Calculated properties

intermetallic La<sub>2</sub>Cu<sub>3</sub>Al (P6<sub>3</sub>/mmc), neutral V<sub>Cu</sub>, calculated in a cell of 36 atoms by DFT-r2SCAN → density of states N(E) averaged over approximately E<sub>F</sub> ± 0.4 eV 0.496 states/eV per atom
La<sub>2</sub>Pd<sub>4</sub>As<sub>3</sub>Te (P-4m2), Bi<sub>As</sub> (4-fold site), Bi doping level: 16.7% by DFT-HSE06 → density of states N(E) averaged over approximately E<sub>F</sub> ± 0.4 eV 0.352 states/eV per atom
manganese nitride Mn<sub>6</sub>N (C2/m) by DFT-HSE06 → density of states N(E) averaged over approximately E<sub>F</sub> ± 0.4 eV 0.753 states/eV per atom
Sr2Pd3AgBi4 (P-4m2) by vdW-DF-cx → density of states N(E) averaged over approximately E<sub>F</sub> ± 0.4 eV 0.436 states/eV per atom
rock-salt HgTe (Fm-3m) by SCAN+rVV10 → density of states N(E) averaged over approximately E<sub>F</sub> ± 0.4 eV 0.505 states/eV per atom
Ca2CuZn4Si3 (C222), Sb substituting for Si (4-fold site), 1 in 9 by vdW-DF-cx → density of states N(E) averaged over approximately E<sub>F</sub> ± 0.4 eV 0.260 states/eV per atom
yttrium bismuth oxide Y<sub>2</sub>BiO<sub>2</sub> (I4/mmm), Hf<sub>Y</sub>, Hf doping level: 10% by DFT-PBEsol → density of states N(E) averaged over approximately E<sub>F</sub> ± 0.4 eV 0.131 states/eV per atom
vanadium tungsten silicide VWSi<sub>4</sub> (P4/mmm), Ge<sub>Si</sub> (next to 5 Si, 1 V and 4 W), on 1 of 16 sublattice sites by r2SCAN+rVV10 → density of states N(E) averaged over approximately E<sub>F</sub> ± 0.4 eV 0.292 states/eV per atom
B2 PdIn, Si<sub>Pd</sub>, on 1 of 16 sublattice sites by DFT-r2SCAN → density of states N(E) averaged over approximately E<sub>F</sub> ± 0.4 eV 0.318 states/eV per atom
calcium lanthanum platinum silicide Ca<sub>3</sub>LaPt<sub>2</sub>Si<sub>2</sub> (Pm) by DFT-PBEsol → density of states N(E) averaged over approximately E<sub>F</sub> ± 0.4 eV 0.629 states/eV per atom, G<sub>H</sub> 20.86 GPa, modulus of elasticity (Hill average) 55.95 GPa, largest normal-mode wavenumber at the simulation cell's Brillouin-zone center 335.8 cm-1, energy of mixing ΔE<sub>mix</sub> (reference states: Ca<sub>2</sub>PtSi and La<sub>2</sub>PtSi, both in space group P21/m) 4.442 meV atom⁻¹, ν<sub>H</sub> 0.341
intermetallic Mn<sub>2</sub>Co<sub>2</sub>Ni<sub>5</sub> (C2/m) by DFT (LDA) → density of states N(E) averaged over approximately E<sub>F</sub> ± 0.4 eV 1.478 states/eV per atom, near-E<sub>F</sub> spin polarization -15.57 %, max. atomic spin moment m<sub>s</sub> 2.834 μB
Ba2SrPd9 (C2/m), neutral Ba interstitial, 36-atom cell by r2SCAN+SOC → density of states N(E) averaged over approximately E<sub>F</sub> ± 0.4 eV 0.543 states/eV per atom
yttrium zinc silicide Y<sub>3</sub>Zn<sub>2</sub>Si<sub>4</sub> (C2/m), neutral Zn<sub>Si</sub> (next to 1 Si and 2 Zn), calculated in a cell of 27 atoms by HISS → density of states N(E) averaged over approximately E<sub>F</sub> ± 0.4 eV 0.280 states/eV per atom
intermetallic Ta<sub>4</sub>W<sub>3</sub> (R-3m), Nb<sub>Ta</sub> (next to 5 Ta and 3 W), on 1 of 16 sublattice sites by DFT-HSE06 → density of states N(E) averaged over approximately E<sub>F</sub> ± 0.4 eV 0.690 states/eV per atom
hafnium niobium antimonide HfNb<sub>2</sub>Sb (Cmcm) by DFT-r2SCAN → density of states N(E) averaged over approximately E<sub>F</sub> ± 0.4 eV 0.658 states/eV per atom
L10 NiPt (P4/mmm), Cd<sub>Pt</sub>, Cd doping level: 6.25% by vdW-DF-cx+SOC → density of states N(E) averaged over approximately E<sub>F</sub> ± 0.4 eV 1.553 states/eV per atom, largest absolute orbital contribution to an atom's magnetic moment 0.078 μB
strontium iron nitride Sr<sub>3</sub>FeN<sub>3</sub> (P6<sub>3</sub>/m), neutral Li<sub>i</sub>, calculated in a cell of 28 atoms by WC → density of states N(E) averaged over approximately E<sub>F</sub> ± 0.4 eV 0.363 states/eV per atom, total spin moment per cell 0.003 μB, max. atomic spin moment m<sub>s</sub> 1.983 μB
yttrium vanadium oxide Y<sub>2</sub>V<sub>2</sub>O<sub>7</sub> (Fd-3m), Ge<sub>V</sub>, on 1 of 8 sublattice sites by DFT-HSE06 → density of states N(E) averaged over approximately E<sub>F</sub> ± 0.4 eV 0.000 states/eV per atom, total spin moment per cell 7 μB, max. atomic spin moment m<sub>s</sub> 0.887 μB
Sc<sub>2</sub>GeTe (R-3m) by AM05 → density of states N(E) averaged over approximately E<sub>F</sub> ± 0.4 eV 0.236 states/eV per atom
strontium palladium germanide Sr<sub>2</sub>Pd<sub>3</sub>Ge (R-3m), neutral Pd<sub>Ge</sub>, calculated in a cell of 24 atoms by DFT-r2SCAN → density of states N(E) averaged over approximately E<sub>F</sub> ± 0.4 eV 0.346 states/eV per atom
palladium copper selenide Pd<sub>3</sub>CuSe<sub>6</sub> (R3), Ni<sub>Pd</sub> (site 1 of 3), on 1 of 12 sublattice sites by DFT-PBEsol → density of states N(E) averaged over approximately E<sub>F</sub> ± 0.4 eV 0.443 states/eV per atom
1T-NbSe<sub>2</sub> by r2SCAN-L → density of states N(E) averaged over approximately E<sub>F</sub> ± 0.4 eV 0.568 states/eV per atom
Rh<sub>3</sub>GeBi<sub>2</sub> (Cm), Pb<sub>Bi</sub>, on 1 of 12 sublattice sites by DFT-r2SCAN → density of states N(E) averaged over approximately E<sub>F</sub> ± 0.4 eV 0.505 states/eV per atom
1T-ZrTe<sub>2</sub> (P-3m1), Sn<sub>Zr</sub>, on 1 of 9 sublattice sites by rVV10 → density of states N(E) averaged over approximately E<sub>F</sub> ± 0.4 eV 0.380 states/eV per atom
Sc4InN3 (P63/mmc), neutral N vacancy (site 2 of 2), 48-atom cell by DFT-PBEsol → density of states N(E) averaged over approximately E<sub>F</sub> ± 0.4 eV 0.316 states/eV per atom
intermetallic Fe<sub>2</sub>Co (P-3m1), Ga<sub>Co</sub>, on 1 of 9 sublattice sites by DFT-r2SCAN → density of states N(E) averaged over approximately E<sub>F</sub> ± 0.4 eV 0.486 states/eV per atom, near-E<sub>F</sub> spin polarization -40.99 %, total spin moment per cell 63.05 μB, max. atomic spin moment m<sub>s</sub> 2.859 μB
intermetallic Sc<sub>4</sub>MoAl<sub>3</sub> (I4/mmm) by v2-sregTM → density of states N(E) averaged over approximately E<sub>F</sub> ± 0.4 eV 0.653 states/eV per atom
H-phase Ti<sub>2</sub>AlC by DFT-PBEsol → density of states N(E) averaged over approximately E<sub>F</sub> ± 0.4 eV 0.392 states/eV per atom
Mg<sub>3</sub>Y<sub>3</sub>IrAgCu (P3), neutral V<sub>Mg</sub>, calculated in a cell of 27 atoms by DFT-r2SCAN → density of states N(E) averaged over approximately E<sub>F</sub> ± 0.4 eV 0.711 states/eV per atom
CaLa2SbN (P4/mmm), neutral Ca vacancy, 30-atom cell by DFT-r2SCAN → density of states N(E) averaged over approximately E<sub>F</sub> ± 0.4 eV 0.572 states/eV per atom
intermetallic MnPd<sub>2</sub>Ga (P4/mmm) by DFT-HSE06 (remark: doubtful: it relaxed to a cell whose proportions differ from the given one's by over 8%) → density of states N(E) averaged over approximately E<sub>F</sub> ± 0.4 eV 0.358 states/eV per atom, near-E<sub>F</sub> spin polarization -16.63 %, max. atomic spin moment m<sub>s</sub> 4.482 μB
calcium copper oxide CaCuO<sub>2</sub> (P4/mmm), N<sub>O</sub>, on 1 of 16 sublattice sites by DFT-PBEsol → density of states N(E) averaged over approximately E<sub>F</sub> ± 0.4 eV 0.321 states/eV per atom